DFT results

formula  space group  case  theory  result
Sc2Pt11AuIn2  I4/mmm  -  MGGAC  theoretical band gap Eg 0.00 eV
Cr2VWN4  P3m1  -  PBEsol+DMFT  maximum PM-phase persistent d-shell moment 0.275 μ_B; largest instantaneous d-electron local moment 1.921 μ_B; quasiparticle mass enhancement factor m*/mb 1.239
Pb2SnZnTe4  P4/mmm  at p = 6 GPa  vdW-DF-C09  density of states within about 0.2 eV of the Fermi energy 0.194 states/eV per atom
Zn2Hf2GeO8  C2/m  -  mBJ  electron effective mass m* 0.54 m_0